We ran PBEsol on r2SCAN geometries on the recoil ejection of SiF from the surface of p(2×2)-reconstructed Si(100) slab (initially adsorbate-free, tilted dimers) with F added at a surface density of 6.8 nm⁻² (whole SiF group kicked along the outward surface normal, 3 Si–Si bonds to the surface, group's Si atom 1.51 Å below the topmost atom, 1.18 nm² cell, 0 K) (remark: the same calculation in r2SCAN missed its lab check on differences between elements' cohesive energies) and found that its rigid separation energy of neutral SiF from the surface (no atoms relaxed) is 6.13 eV.